Computed values

With r²SCAN+rVV10, we obtain for the reaction Hf(NMe2)4 → HfC8H24N4(H)* (in which the surface's O-H bond parts, with what it took from the surface in brackets; Hf(NMe2)4 = tetrakis(dimethylamido)hafnium) on aminated (001) surface of monoclinic HfO₂ with bridging NH₂ and OH densities of 3.8 and 3.8 nm⁻², respectively (surface cell area 1.06 nm²) (remark: crowded by its periodic images; the slab has a lower form) a N-H distance at the transition state (a bond that the reaction forms) of 1.35 Å, a O-H distance at the transition state (a bond that the reaction breaks) of 1.19 Å and a lower bound on the transition state's imaginary frequency of 731 cm-1.

With HSE06-D3(BJ)//r²SCAN+rVV10, we obtain for H2 adsorbed on AlN(0001), with NH2 on three in four of the top Al atoms and NH3 on the rest, carrying the product of Ru(dmbd)(CO)3 → Ru(dmbd)(CO)2* + CO (surface cell area 1.00 nm²) (remark: not checked against measurements; the polar slab has an unscreened field; the precursor's own reaction is doubtful) a molecular adsorption energy (negative if bound) of -0.09 eV.

Calculations on the reaction MoOF3* + H2 → MoHOF2* + HF on amorphous Ta2O5 with 4.7 OH per nm², carrying the product of O-H* + MoOF4 → O-MoOF3* + HF (1.27 nm² cell) with r²SCAN+rVV10 (remark: not checked against measurements; an unconfirmed saddle; one patch of a glass that a learned potential made; the precursor's own reaction is doubtful; the slab has a lower form) yield an activation barrier (from the adsorbed state) of 1.27 eV and a transition-state energy (relative to the separated reactants) of 1.20 eV.

Calculations on bis(ethylcyclopentadienyl)ruthenium adsorbed on a full inhibitor layer of 1,2,4-triazole (bound by triazole → C2H2N3* + ½ H2; 5.4 per nm²) on clean copper (111) surface (surface cell area 1.48 nm²) with transition-state theory on r²SCAN+rVV10 (remark: not checked against measurements; with estimated vibrations) yield a Arrhenius activation energy of molecular desorption (250 °C) of 0.65 eV, a log10 of the prefactor of molecular desorption in s⁻¹ (250 °C) of 18.2, a log10 of the rate constant of molecular desorption in s⁻¹ (150 °C) of 10.5, a log10 of the rate constant of molecular desorption in s⁻¹ (250 °C) of 12.0 and a log10 of the rate constant of molecular desorption in s⁻¹ (350 °C) of 13.0.

With r²SCAN+rVV10, we obtain for the reaction Ru(EtCp)* + H2 → RuH* + EtCpH on amorphous Si3N4 with 4.3 NH2 and 4.3 NH per nm², carrying the product of N-H* + Ru(EtCp)(NC4H4) → N-Ru(EtCp)* + pyrrole (surface cell area 1.16 nm²) (remark: not checked against measurements; its edge-sharing tetrahedra may be unusually reactive; one patch of a glass that a learned potential made; the precursor's own reaction is doubtful; the slab has a lower form) a reaction energy (from the separated reactants to the adsorbed products) of 0.48 eV, a reaction energy (from the separated reactants to the separated products) of 3.06 eV, a reaction energy (from the separated reactants to the separated products, with the surface annealed) of 2.76 eV and a desorption energy of the gaseous product of 2.58 eV.

Calculations on the reaction O-H* + Hf(NMe2)4 → O-Hf(NMe2)3* + HNMe2 (Hf(NMe2)4 = tetrakis(dimethylamido)hafnium) at a full inhibitor layer of pyridine (bound by pyridine → C5H4N* + H*; 2.0 per nm²) on amorphous MoO3 with 4.1 OH per nm² (a model of molybdenum's native oxide) (1.46 nm² cell) with HSE06-D3(BJ)//r²SCAN+rVV10 (remark: not checked against measurements; its electronic state is in doubt; one patch of a glass that a learned potential made) yield a reaction energy (from the separated reactants to the separated products) of -1.60 eV.

Calculations on the reaction MoO2(acac)2 → MoO2(acac)* + acac* (MoO2(acac)2 = bis(acetylacetonato)dioxomolybdenum) on clean ruthenium (0001) surface (surface cell area 1.57 nm²) with r²SCAN+rVV10 (remark: not checked against measurements) yield a reaction energy (from the separated reactants to the adsorbed products) of -4.48 eV.

With transition-state theory on rev-vdW-DF2//r²SCAN+rVV10 (no better than guessing on published processes), we obtain for the initial uptake of bis(hexafluoroacetylacetonato)copper with no inhibitor on clean Cu(111) vs. methylated amorphous SiO₂ as a proxy for SiOCH, with Si-CH₃ and OH densities of 2.8 and 1.4 nm⁻² (10 Pa precursor partial pressure) (remark: this method missed its lab check on sticking probabilities; first steps on ideal surfaces, not a film's selectivity; one patch of a glass that a learned potential made; the slab may have a lower form; this approach missed its lab check on selectivity; uptake on Cu(111) may be too high) a log10 of the uptake rate on Cu(111) over that on SiOCH (150 °C) of 9.4.

With transition-state theory on r²SCAN+rVV10, we obtain for the reaction O-H* + MoO2Cl2 → O-MoO2Cl* + HCl at a full inhibitor layer of phenol (bound by phenol + OH* → C6H5O* + H2O; 4.1 per nm²), less one molecule per cell, on amorphous SiO2 with 4.1 OH per nm² (1.45 nm² cell, gas at 10 Pa) (remark: not checked against measurements; one patch of a glass that a learned potential made; the slab has a lower form; with estimated vibrations) a Arrhenius activation energy of the reaction from the adsorbed state (400 °C) of 1.41 eV, a log10 of the prefactor of the reaction from the adsorbed state in s⁻¹ (400 °C) of 11.7, a log10 of the rate constant of the reaction from the adsorbed state in s⁻¹ (400 °C) of 1.1, a log10 of the reverse rate constant in s⁻¹ (400 °C) of 11.7 and a log10 of the reaction probability per collision (400 °C) of -12.0.

With RPBE//r²SCAN+rVV10, we obtain for the reaction Ru(tmm)(CO)3 → Ru(tmm)(CO)2* + CO* (Ru(tmm)(CO)3 = tricarbonyl(trimethylenemethane)ruthenium) on clean TiC(100) (surface cell area 1.21 nm²) (remark: not checked against measurements) a reaction energy (from the separated reactants to the adsorbed products, with the surface annealed) of 1.18 eV.

Calculations on the reaction C2H5O* → C2H4 + OH* at a full inhibitor layer of ethanol (bound by EtOH → C2H5O* + H*; 5.1 per nm²) on bare TiSi₂(001) in the C54 phase (surface cell area 1.57 nm²) with transition-state theory on optB88-vdW//r²SCAN+rVV10 (remark: r2SCAN+rVV10 missed its lab check on layers' densities and losses; a lower path may exist; the loss may only thin the layer; the slab has a lower form) yield a log10 of the net rate per site in s⁻¹, ignoring competing reactions (150 °C) of -4.4, a log10 of the net rate per site in s⁻¹, ignoring competing reactions (250 °C) of -1.1, a log10 of the net rate per site in s⁻¹, ignoring competing reactions (350 °C) of 1.1 and a log10 of the net rate per site in s⁻¹, ignoring competing reactions (450 °C) of 2.8.

With r²SCAN+rVV10, we obtain for the reaction Hf(NMe2)4 → Hf(NMe2)3* + NMe2* (Hf(NMe2)4 = tetrakis(dimethylamido)hafnium) at a full inhibitor layer of (dimethylamino)dimethyl(3,3,3-trifluoropropyl)silane (bound by SiMe2(C2H4CF3)(NMe2) → SiC6H13NF3* + CH3*; 1.3 per nm²) on clean tungsten (110) surface (surface cell area 1.48 nm²) (remark: not checked against measurements; an unconfirmed saddle; the inhibitors move aside, over an unknown barrier) a transition-state energy (relative to the separated reactants) of -0.42 eV, an activation barrier (from the adsorbed state) of 0.71 eV and a shift of the transition-state energy by the inhibitor (inhibited less uninhibited surface, each at its best site) of 3.16 eV.